First-principles data

A Li dopant on a Cu site in Rh3CuAl4 in Pmmm, orthorhombic (1 in 4) was studied in HSE, where its substitutional energy equals -0.07 eV. Sc3NiZn2 in Cmmm, orthorhombic was studied in PET-OMat-S (machine-learned potential), where its lowest zone-centre optic mode frequency (negative when imaginary) equals 37.78 cm-1.